Si at the Σ13 (510)[001] symmetric tilt grain boundary in fcc Al, substituting on the most open Al site, one solute atom per 1.22 nm² | r²SCAN (remark: this method missed its lab check; the solute relaxes over 1 Å off that site) | segregation energy from a substitutional site in bulk Al (negative if bound) -0.09 eV